* MgMnCoPt (F-43m), on the lattice of MgMnRhPt: HSE06 hybrid DFT total magnetic moment per atom 1.5 μ_B/atom
* Ti2Mn2VFeAl2 (P-4m2): PET-OMat-S (machine-learned potential) Voigt–Reuss–Hill shear modulus 67.31 GPa, VRH Young's modulus 171.2 GPa, elastic stiffness coefficient c11 212.8 GPa, elastic stiffness coefficient c12 61.01 GPa, elastic stiffness coefficient c13 103.5 GPa, elastic stiffness coefficient c33 165.7 GPa
* ScSb3Se4Te2 (Cm, #8): r²SCAN+D3(BJ) ΔEf -0.6 eV per atom
* V6C3N (R3, #146): PET-MAD-S 1.6 (machine-learned potential) bulk modulus B 249 GPa
* Nb2RuMo (P4/mmm): PET-OMat-S (machine-learned potential) volume 17 Å³ per atom
* GeBi2S2Te2 (Pmm2), at 0.5 GPa: r²SCAN+SOC volume 31 Å³ per atom
* InGa3Sb2As2 (P3m1): PET-MAD-S 1.6 (machine-learned potential) volume 27 Å³ per atom
* Li2SOH2 (Pm, #6): r2SCAN meta-GGA energy relative to the Pmn21 ordering 29.12 meV atom⁻¹
* ilmenite CdTiO3 (R-3), at 6 GPa: r2SCAN meta-GGA relative change in volume ΔV/V0 -3.274 %
* Rh4Co5Ni (P-6m2, #187): PET-OMat-S (machine-learned potential) elastic stiffness coefficient c44 81.73 GPa, Poisson's ratio from the Hill-averaged bulk and shear moduli 0.284, longitudinal sound velocity vl (polycrystalline) 5.703 km s⁻¹, polycrystalline shear wave velocity 3.132 km s⁻¹, elastic Debye temperature θD 449.4 K
* Mn2FePt2CoAl2 (P-4m2, #115): DFT (PBEsol) elastic stiffness coefficient c13 186.0 GPa, elastic stiffness coefficient c33 255.7 GPa, elastic stiffness coefficient c44 129.2 GPa, largest single-site spin moment (m_max) 3.173 μ_B, Poisson's ratio from the Hill-averaged bulk and shear moduli 0.336, longitudinal sound velocity vl (polycrystalline) 5.348 km s⁻¹
* C6H7NO3 (P21/m): r²SCAN+rVV10 electron band mass 2.72 m₀